First-principles data

[r²SCAN+rVV10] GeAsSe (001)/polar orthorhombic zirconia (100) stack, fit 2: work of separation = 0.475 J/m², shortest distance across = 2.98 Å, interface dipole = -0.808 eV